Formula & Case & Theory & Remark & Result \\
\hline
low-density amorphous InGaZnO$_4$ (5.24 g/cm³) & O atom (neighbours Ga at 1.87 Å (which has 4 O), Zn at 1.88 Å (4 O), In at 2.07 Å (3 O); 3.45 Å from the defect) at an O vacancy holding one H (charge 0; as H on metal; the missing O was bonded to 2 Ga and 2 Zn; nearest metals Ga at 1.7 Å, Zn at 2.5 Å, Ga at 2.9 Å, In at 3.3 Å and Zn at 3.5 Å) & HSE06 on r2SCAN geometries & a learned potential made the glass; this form is never the stable one in HSE06 & s-orbital spin population in the atom's PAW sphere 0.006 electrons; p-projected spin density integrated over the atomic PAW sphere 0.048 electrons \\
amorphous In-Ga-Zn oxide (In:Ga:Zn = 1:3:6) & Zn atom (neighbours O at 2.03, 2.04, 2.04 and 2.27 Å; nearest metal Zn at 2.89 Å; 2.03 Å from the defect) at an O vacancy (charge +1; the missing O was bonded to 1 Ga and 3 Zn; nearest metals Zn at 1.7 Å, Zn at 2.0 Å, Zn at 2.6 Å, Ga at 2.7 Å and Ga at 3.4 Å) & DFT (r2SCAN) & a learned potential made the glass; this form is never the stable one in HSE06 & s-orbital spin population in the atom's PAW sphere 0.027 electrons; p-projected spin density integrated over the atomic PAW sphere 0.021 electrons; n$_d$↑ − n$_d$↓ in the atom's PAW sphere 0.010 electrons \\
amorphous phase of In-Ga-Zn-O with 1:2:1 cation stoichiometry & In atom (neighbours O at 2.06, 2.14, 2.15, 2.18, 2.27 and 2.43 Å; nearest metal Zn at 3.11 Å; 4.31 Å from the defect) at an O vacancy (charge +1; the missing O was bonded to 3 Ga; nearest metals Ga at 1.7 Å, Ga at 2.7 Å, Ga at 3.2 Å, Zn at 3.3 Å and Zn at 3.4 Å) & DFT (r2SCAN) & a learned potential made the glass; this form is never the stable one in HSE06 & s-orbital spin population in the atom's PAW sphere 0.003 electrons; p-projected spin density integrated over the atomic PAW sphere 0.000 electrons; n$_d$↑ − n$_d$↓ in the atom's PAW sphere 0.000 electrons \\
amorphous phase of In-Ga-Zn-O with 5:1:6 cation stoichiometry & O atom (neighbours Zn at 1.90 Å (which has 3 O), Zn at 2.00 Å (4 O), In at 2.05 Å (4 O); 2.77 Å from the defect) at an O vacancy holding one H (charge 0; as H on metal; the missing O was bonded to 1 In and 3 Zn; nearest metals Zn at 1.9 Å, Zn at 2.0 Å, In at 2.2 Å, Zn at 2.2 Å and Zn at 3.1 Å) & HSE06 on r2SCAN geometries & a learned potential made the glass; it may ionize in a larger cell; this form is never the stable one in HSE06 & s-orbital spin population in the atom's PAW sphere 0.007 electrons; p-projected spin density integrated over the atomic PAW sphere 0.016 electrons \\
a-InZnO (In:Zn = 1:3) & H atom (neighbours Zn at 1.61 Å (which has 3 O), Zn at 1.76 Å (4 O); nearest O at 2.67 and 2.73 Å; H at 1.84 Å) at an O vacancy holding two H (charge +1; as two H on metals; the missing O was bonded to 2 In and 2 Zn; nearest metals Zn at 1.8 Å, Zn at 2.4 Å, In at 2.5 Å, In at 2.6 Å and Zn at 2.7 Å) & HSE06 on r2SCAN geometries & a learned potential made the glass; the structure isn't a minimum in HSE06; this form is never the stable one in HSE06 & s-orbital spin population in the atom's PAW sphere 0.045 electrons \\
amorphous In-Zn oxide (In:Zn = 1:1) & In atom (neighbours O at 2.14, 2.22, 2.23, 2.24, 2.26 and 2.29 Å; nearest metal Zn at 2.91 Å; 4.82 Å from the defect) at an O vacancy (charge +1; the missing O was bonded to 1 In and 2 Zn; nearest metals Zn at 1.7 Å, Zn at 1.9 Å, In at 2.4 Å, In at 3.4 Å and Zn at 3.6 Å) & DFT (r2SCAN) & a learned potential made the glass; it may ionize in a larger cell; this form is never the stable one in HSE06 & s-orbital spin population in the atom's PAW sphere 0.004 electrons; p-projected spin density integrated over the atomic PAW sphere 0.000 electrons; n$_d$↑ − n$_d$↓ in the atom's PAW sphere 0.000 electrons \\
a-GaZnO (Ga:Zn = 1:5) & O atom (neighbours Ga at 1.87 Å (which has 3 O), Zn at 2.04 Å (4 O), Zn at 2.04 Å (4 O), Zn at 2.14 Å (4 O); 3.43 Å from the defect) at an O vacancy (charge +1; the missing O was bonded to 1 Ga and 3 Zn; nearest metals Ga at 1.7 Å, Zn at 1.8 Å, Zn at 2.8 Å, Zn at 2.8 Å and Zn at 3.1 Å) & HSE06 on r2SCAN geometries & a learned potential made the glass; this form is never the stable one in HSE06 & s-orbital spin population in the atom's PAW sphere 0.005 electrons; p-projected spin density integrated over the atomic PAW sphere 0.051 electrons \\